Simulation summary

crystal	space group	system	functional	remark	γ_surf [J/m^2]	measured
(10-10)-oriented wurtzite GaN surface	P6_3mc	slab thickness = 5.5 Å	GGA-PBEsol	-	1.62	-
(100)-oriented Al3P2As surface	Imm2	slab thickness = 11.8 Å	GGA-PBE	-	0.82	-
(0001)-oriented hexagonal close-packed Ti surface	-	slab thickness = 16.2 Å	GGA-PBEsol	-	2.16	Ti (P63/mmc): mean surface energy 1.7 J/m²
(010)-oriented ordered Ga0.75Al0.25N surface	Cm	slab thickness = 7.9 Å	GGA-PBEsol	-	2.01	-
platinum nickel silicide PtNiSi2	Pmn2_1	(100) facet, slab thickness = 7.0 Å	PET-OMat-S (machine-learned potential)	-	1.50	-
orthorhombic PtSi	Pnma	(001) surface, 5.9 Å film	GGA-PBE	doubtful: it includes the strain energy of another functional's geometry	1.58	-
(010)-oriented Ti6CN5 surface	C2/m	slab thickness = 9.0 Å	GGA-PBE	-	2.60	-
(100)-oriented B11 TiAg surface	-	slab thickness = 7.3 Å	GGA-PBE	-	1.59	-
(110)-oriented InSb-I surface	-	slab thickness = 18.8 Å	PW91	doubtful: it includes the strain energy of another functional's geometry	0.40	-
Ir3Pt intermetallic	P6_3/mmc	(0001) facet, slab thickness = 6.7 Å	r²SCAN	doubtful: it includes the strain energy of another functional's geometry	1.96	-
CaMg2Bi2	P-3m1	(0001) surface, 15.2 Å film	GGA-PBEsol	-	0.56	-
(11-20)-oriented 2H-GaP surface	-	slab thickness = 7.7 Å	GGA-PBEsol	-	0.77	GaP (F-43m): surface energy 2.6 J/m² (single crystal, (100) face, indentation bend fracture)